Calculated properties

compound; case; method; remark; result
subsurface interstitial F under the Ni-terminated δ-Ni2Si(100) surface; axes b < a < c, weakest-bound atom of a 5.7 F atoms/nm² adlayer (3 per cell), rest left on the surface, most stable site 2.15–4.3 Å below the surface; rev-vdW-DF2; metastable, as a structure with a displaced host atom lies over 1 eV lower; "F height above the topmost atoms of the clean surface -3.99 Å; r(F–nearest Si) 1.77 Å; r(F–nearest Ni) 2.05 Å; nearest-neighbor F–F distance between this atom and the rest of the layer 6.40 Å; F Bader charge -0.88 e"
subsurface F interstitial at the Si-terminated PtSi(011) surface; axes b < a < c, weakest-bound atom of a 10.1 F atoms/nm² adlayer (8 per cell), rest left on the surface, most stable site 2.37–4.73 Å below the surface; rev-vdW-DF2; "the layer reconstructs the surface, and other reconstructions may be lower; metastable, as a structure with a displaced host atom lies lower"; "F height above the topmost atoms of the clean surface -5.12 Å; r(F–nearest Si) 1.63 Å; nearest-neighbor F–F distance between this atom and the rest of the layer 6.95 Å; F Bader charge -0.90 e"